formula	system	functional	remark	principal ¹¹B hyperfine value (smallest in size) [MHz]	principal ¹¹B hyperfine value (middle in size) [MHz]	principal ¹¹B hyperfine value (largest in size) [MHz]	core-polarization part of the isotropic ¹¹B hyperfine coupling [MHz]
h-BN	pair made of boron on the nitrogen site and nitrogen-site carbon, at the measured lattice, charge 0, spin 1/2, about C1 symmetry, nucleus: B with 2 N at 1.45 to 1.48 Å and 1 C at 1.61 Å, 3.36 Å from the atom with the most spin	HSE06	in a test radical the isotropic part was over 25% off the all-electron value	27.3	27.9	38.7	-2.51